Computed values

DFT-LDA gives a sheet of MoS2 an effective mass of electrons of 0.44 m_e.

Experiment gives GaP (F-43m) an electron mass of 0.25 m_e (n-type, cyclotron mass, B along [100], pulsed-field cyclotron resonance). DFT-LDA gives gallium(III) phosphide (GaP) in R-3m an effective mass of electrons of 0.27 m_e.